{"compound": "IrGe₄(0001) [P3₁21] contact on ZnRh₂O₄(111) [Fd-3m]", "method": "r2SCAN+rVV10 with HSE06 band edges", "remark": "this method failed a lab check: a barrier's change between two metals on one substrate", "electron barrier [eV]": 1.43, "hole barrier [eV]": 1.51}
{"compound": "Pm-3n Mo3Si(111) on P-3m1 SrZn2P2(0001)", "method": "r2SCAN+rVV10 with HSE06 band edges", "remark": "this method failed a lab check: a barrier's change between two metals on one substrate", "electron barrier [eV]": 0.64, "hole barrier [eV]": 0.80}
{"compound": "YPt2 on BAs(001)", "method": "r2SCAN with HSE06 band edges", "remark": "this method failed its lab check", "electron barrier [eV]": 1.13, "hole barrier [eV]": 0.63}
{"compound": "La on c-BN(001)", "method": "r2SCAN with HSE06 band edges", "remark": "this method failed its lab check", "electron barrier [eV]": 4.42, "hole barrier [eV]": 1.36}